formula; space group; theory; elastic constant C13 [GPa]; elastic constant C33 [GPa]; elastic constant C44 [GPa]; Poisson's ratio (Hill average); longitudinal speed of sound in a polycrystal [km/s]; transverse speed of sound in a polycrystal [km/s]
GaAg2BS4; I-4; GGA-PBEsol; 73.06; 101.3; 21.76; 0.376; 4.919; 2.193
AlGaSrSe4; P4/nbm; GGA-PBEsol; 17.80; 93.94; 19.66; 0.248; 3.674; 2.125